According to r²SCAN, wolframite-type scandium orthotantalate (P2/c, monoclinic) has a maximum eigenvalue of the hole effective-mass tensor of 7.00 m₀, an energy separation between the highest and second-highest valence bands at the VBM k-point of 0.07 eV, a smallest vertical gap to the next band up among states near the conduction band edge of 0.00 eV, a smallest energy separation to the next band among states near the valence band maximum of 0.01 eV, a magnitude of the exchange splitting of the conduction band edge of 0.00 eV and an energy separation between the VBM and the opposite-spin valence band edge of 0.00 eV.
At the r²SCAN+rVV10 level, ordered Mg0.5Hg0.5PS3 (R3, rhombohedral) (remark: or more) shows a maximum eigenvalue of the hole effective-mass tensor of 50 m₀.
At the a calculation of effective masses (r²SCAN on HSE06's structure, without spin-orbit coupling) level, ordered In2Ge0.5Si0.5S2 (P-3m1, trigonal) (remark: or more) shows a maximum eigenvalue of the hole effective-mass tensor of 50 m₀.
At the r²SCAN+rVV10 level, GeTe (Pnma) shows a maximum eigenvalue of the hole effective-mass tensor of 1.05 m₀, an energy separation between the highest and second-highest valence bands at the VBM k-point of 0.45 eV, a smallest vertical gap to the next band up among states near the conduction band edge of 1.21 eV, a smallest energy separation to the next band among states near the valence band maximum of 0.24 eV, a magnitude of the exchange splitting of the conduction band edge of 0.00 eV and an energy separation between the VBM and the opposite-spin valence band edge of 0.00 eV. When GeTe (R3m) is measured, the hole mass is 0.3 m_e (2e+20 carriers per cm³, density-of-states).
According to r²SCAN+rVV10, SiSbH (Cmc21) has a maximum eigenvalue of the hole effective-mass tensor of 0.84 m₀, a m*_DOS,h of 1.51 m₀, an energy separation between the highest and second-highest valence bands at the VBM k-point of 0.39 eV and a smallest energy separation to the next band among states near the valence band maximum of 0.00 eV.
At the r²SCAN+rVV10 level, Y2GeI2 (R-3m, rhombohedral) shows a maximum eigenvalue of the hole effective-mass tensor of 9.10 m₀, an energy separation between the highest and second-highest valence bands at the VBM k-point of 0.00 eV, a smallest vertical gap to the next band up among states near the conduction band edge of 2.36 eV, a smallest energy separation to the next band among states near the valence band maximum of 0.00 eV, a magnitude of the exchange splitting of the conduction band edge of 0.00 eV and an energy separation between the VBM and the opposite-spin valence band edge of 0.00 eV.
According to r²SCAN+rVV10, PtPI (F-43m) has a maximum eigenvalue of the hole effective-mass tensor of 0.942 m₀, an energy separation between the highest and second-highest valence bands at the VBM k-point of 0.00 eV and a limited electron density-of-states effective mass of 0.60 m₀.
At the r²SCAN level, BiAsO4 (bismuth orthoarsenate) (P4/nbm, tetragonal) shows a maximum eigenvalue of the hole effective-mass tensor of 0.80 m₀, an energy separation between the highest and second-highest valence bands at the VBM k-point of 0.75 eV, a smallest vertical gap to the next band up among states near the conduction band edge of 2.39 eV, a smallest energy separation to the next band among states near the valence band maximum of 0.64 eV, a magnitude of the exchange splitting of the conduction band edge of 0.00 eV and an energy separation between the VBM and the opposite-spin valence band edge of 0.00 eV.
According to r²SCAN+rVV10, InSe (indium(II) selenide) (R-3m, rhombohedral) has a maximum eigenvalue of the hole effective-mass tensor of 1.74 m₀, an energy separation between the highest and second-highest valence bands at the VBM k-point of 1.22 eV, a smallest vertical gap to the next band up among states near the conduction band edge of 1.69 eV, a smallest energy separation to the next band among states near the valence band maximum of 1.12 eV, a magnitude of the exchange splitting of the conduction band edge of 0.00 eV and an energy separation between the VBM and the opposite-spin valence band edge of 0.00 eV. Experimentally, InSe (hexagonal) has a hole mass of 0.5 m_e (in the basal plane).
At the r²SCAN+rVV10 level, LiYZnPo3 (Cmc21, orthorhombic) shows a maximum eigenvalue of the hole effective-mass tensor of 1.71 m₀, an energy separation between the highest and second-highest valence bands at the VBM k-point of 0.08 eV, a smallest vertical gap to the next band up among states near the conduction band edge of 0.13 eV and a smallest energy separation to the next band among states near the valence band maximum of 0.04 eV.
According to r²SCAN+rVV10, AgPbOBr (P4/nmm, tetragonal) has a maximum eigenvalue of the hole effective-mass tensor of 6.19 m₀, an energy separation between the highest and second-highest valence bands at the VBM k-point of 1.12 eV, a smallest vertical gap to the next band up among states near the conduction band edge of 0.99 eV, a smallest energy separation to the next band among states near the valence band maximum of 0.74 eV and a mean in-plane effective mass of electrons me* of 0.28 m₀.
According to r²SCAN, LuAuO2 (P63/mmc, hexagonal) has a maximum eigenvalue of the hole effective-mass tensor of 5.84 m₀, an energy separation between the highest and second-highest valence bands at the VBM k-point of 0.18 eV, a smallest vertical gap to the next band up among states near the conduction band edge of 0.87 eV, a smallest energy separation to the next band among states near the valence band maximum of 0.00 eV, a heavier-carrier mean m* of 0.92 m₀ and an average effective mass m* of the heavier charge carrier relative to that of the lighter one of 1.44.
According to r²SCAN, YGaGeO5 (Pbam, orthorhombic) has a maximum eigenvalue of the hole effective-mass tensor of 7.86 m₀, an energy separation between the highest and second-highest valence bands at the VBM k-point of 0.00 eV, a smallest vertical gap to the next band up among states near the conduction band edge of 0.94 eV, a smallest energy separation to the next band among states near the valence band maximum of 0.00 eV, a magnitude of the exchange splitting of the conduction band edge of 0.00 eV and an energy separation between the VBM and the opposite-spin valence band edge of 0.00 eV.
According to r²SCAN, ScCr3Se4S2 (P-1, triclinic) has a maximum eigenvalue of the hole effective-mass tensor of 1.41 m₀, an energy separation between the highest and second-highest valence bands at the VBM k-point of 0.02 eV, a smallest vertical gap to the next band up among states near the conduction band edge of 0.16 eV and a smallest energy separation to the next band among states near the valence band maximum of 0.01 eV.
According to r²SCAN+rVV10, Sr2GaNbO6 (R-3, rhombohedral) has a maximum eigenvalue of the hole effective-mass tensor of 2.11 m₀, an energy separation between the highest and second-highest valence bands at the VBM k-point of 0.47 eV, a smallest vertical gap to the next band up among states near the conduction band edge of 0.00 eV, a smallest energy separation to the next band among states near the valence band maximum of 0.00 eV, a magnitude of the exchange splitting of the conduction band edge of 0.00 eV and an energy separation between the VBM and the opposite-spin valence band edge of 0.00 eV.
At the r²SCAN+rVV10 level, Ge7Si5 (P31m, trigonal) shows a maximum eigenvalue of the hole effective-mass tensor of 0.52 m₀, an energy separation between the highest and second-highest valence bands at the VBM k-point of 0.00 eV, a smallest vertical gap to the next band up among states near the conduction band edge of 0.29 eV, a smallest energy separation to the next band among states near the valence band maximum of 0.00 eV and a conduction-band complexity factor of 2.0.
At the r²SCAN level, InAlO3 (P63/mmc) shows a maximum eigenvalue of the hole effective-mass tensor of 3.06 m₀, an energy separation between the highest and second-highest valence bands at the VBM k-point of 0.53 eV, a smallest vertical gap to the next band up among states near the conduction band edge of 1.45 eV and a smallest energy separation to the next band among states near the valence band maximum of 0.12 eV.
According to r²SCAN, LaAgO2 (I41/amd, tetragonal) has a maximum eigenvalue of the hole effective-mass tensor of 16.46 m₀, an energy separation between the highest and second-highest valence bands at the VBM k-point of 0.18 eV, a smallest vertical gap to the next band up among states near the conduction band edge of 2.74 eV and a smallest energy separation to the next band among states near the valence band maximum of 0.00 eV.
According to r²SCAN, TlPb2Nb3O10 (P3m1) (remark: or more) has a maximum eigenvalue of the hole effective-mass tensor of 50 m₀.
At the r²SCAN+rVV10 level, RbAg3TeSe (C2/m, monoclinic) shows a maximum eigenvalue of the hole effective-mass tensor of 8.08 m₀, an energy separation between the highest and second-highest valence bands at the VBM k-point of 0.32 eV, a smallest vertical gap to the next band up among states near the conduction band edge of 1.03 eV, a smallest energy separation to the next band among states near the valence band maximum of 0.10 eV, a heavier-carrier mean m* of 0.66 m₀ and a contrast in directionality between electrons and holes of 11.9.
At the r²SCAN+rVV10 level, needle-like SrHfSe3 (Pnma) shows a maximum eigenvalue of the hole effective-mass tensor of 1.23 m₀, an energy separation between the highest and second-highest valence bands at the VBM k-point of 0.28 eV, a smallest vertical gap to the next band up among states near the conduction band edge of 0.07 eV, a smallest energy separation to the next band among states near the valence band maximum of 0.12 eV, a magnitude of the exchange splitting of the conduction band edge of 0.00 eV and an energy separation between the VBM and the opposite-spin valence band edge of 0.00 eV.
According to r²SCAN+D3, BiIBr2 (Pnma) has a maximum eigenvalue of the hole effective-mass tensor of 9.35 m₀, a m*_DOS,h of 4.26 m₀, an energy separation between the highest and second-highest valence bands at the VBM k-point of 0.10 eV, a smallest energy separation to the next band among states near the valence band maximum of 0.00 eV and a limited electron density-of-states effective mass of 1.59 m₀.
According to r²SCAN+rVV10, CdCl2 (cadmium dichloride) (R-3m, rhombohedral) has a maximum eigenvalue of the hole effective-mass tensor of 2.457 m₀, an energy separation between the highest and second-highest valence bands at the VBM k-point of 0.09 eV and a hole effective mass averaged in the layer plane of 2.46 m₀.
According to r²SCAN, Cr2SeS2 (C2/c) has a maximum eigenvalue of the hole effective-mass tensor of 1.07 m₀, an energy separation between the highest and second-highest valence bands at the VBM k-point of 0.42 eV, a smallest vertical gap to the next band up among states near the conduction band edge of 0.21 eV and a smallest energy separation to the next band among states near the valence band maximum of 0.33 eV.
According to r²SCAN+rVV10, NbS3-I (P-1) has a maximum eigenvalue of the hole effective-mass tensor of 8.56 m₀, an energy separation between the highest and second-highest valence bands at the VBM k-point of 0.62 eV, a smallest vertical gap to the next band up among states near the conduction band edge of 0.03 eV, a smallest energy separation to the next band among states near the valence band maximum of 0.18 eV and a mean in-plane effective mass of electrons me* of 0.46 m₀.
At the r²SCAN level, NaMgP (Pnma, orthorhombic) shows a maximum eigenvalue of the hole effective-mass tensor of 1.70 m₀, an energy separation between the highest and second-highest valence bands at the VBM k-point of 0.15 eV, a smallest vertical gap to the next band up among states near the conduction band edge of 0.32 eV, a smallest energy separation to the next band among states near the valence band maximum of 0.00 eV, a magnitude of the exchange splitting of the conduction band edge of 0.00 eV and an energy separation between the VBM and the opposite-spin valence band edge of 0.00 eV.
According to r²SCAN, BaSb2O6 (P-31m) has a maximum eigenvalue of the hole effective-mass tensor of 5.12 m₀, an energy separation between the highest and second-highest valence bands at the VBM k-point of 0.22 eV, a smallest vertical gap to the next band up among states near the conduction band edge of 2.71 eV, a smallest energy separation to the next band among states near the valence band maximum of 0.01 eV, a magnitude of the exchange splitting of the conduction band edge of 0.00 eV and an energy separation between the VBM and the opposite-spin valence band edge of 0.00 eV.
At the r²SCAN level, KAsO2 (potassium metaarsenite) (Pbcm, orthorhombic) shows a maximum eigenvalue of the hole effective-mass tensor of 7.96 m₀, an energy separation between the highest and second-highest valence bands at the VBM k-point of 0.01 eV, a smallest vertical gap to the next band up among states near the conduction band edge of 0.00 eV, a smallest energy separation to the next band among states near the valence band maximum of 0.00 eV, a heavier-carrier mean m* of 7.21 m₀ and an average effective mass m* of the heavier charge carrier relative to that of the lighter one of 3.10.
According to r²SCAN+rVV10, AgBr (silver monobromide) (Cmcm, orthorhombic) has a maximum eigenvalue of the hole effective-mass tensor of 4.86 m₀, an energy separation between the highest and second-highest valence bands at the VBM k-point of 0.06 eV, a smallest vertical gap to the next band up among states near the conduction band edge of 1.96 eV and a smallest energy separation to the next band among states near the valence band maximum of 0.00 eV. In experiments on AgBr (Fm-3m), the hole mass is 1.71 m_e (single crystal, polaron mass; one of two values from band anisotropy, cyclotron resonance).
At the r²SCAN level, Li2Ca3AgSb3 (Amm2) shows a maximum eigenvalue of the hole effective-mass tensor of 0.67 m₀, an energy separation between the highest and second-highest valence bands at the VBM k-point of 0.21 eV, a smallest vertical gap to the next band up among states near the conduction band edge of 0.78 eV, a smallest energy separation to the next band among states near the valence band maximum of 0.13 eV and a heavier-carrier mean m* of 0.37 m₀.
According to r²SCAN, tetragonal copper monoiodide has a maximum eigenvalue of the hole effective-mass tensor of 1.16 m₀, an energy separation between the highest and second-highest valence bands at the VBM k-point of 0.00 eV, a smallest vertical gap to the next band up among states near the conduction band edge of 1.40 eV, a smallest energy separation to the next band among states near the valence band maximum of 0.00 eV and an average in-plane electron effective mass (r2SCAN) of 0.24 m₀. Experimentally, CuI (F-43m) has a hole mass of 1.4 m_e (from emission band temperature shift, exciton-electron collision emission).
According to r²SCAN+rVV10, K2PbO2 (potassium plumbite) (P-1, triclinic) has a maximum eigenvalue of the hole effective-mass tensor of 10.5 m₀, an energy separation between the highest and second-highest valence bands at the VBM k-point of 0.33 eV, a smallest vertical gap to the next band up among states near the conduction band edge of 0.59 eV, a smallest energy separation to the next band among states near the valence band maximum of 0.00 eV, a magnitude of the exchange splitting of the conduction band edge of 0.00 eV and an energy separation between the VBM and the opposite-spin valence band edge of 0.00 eV.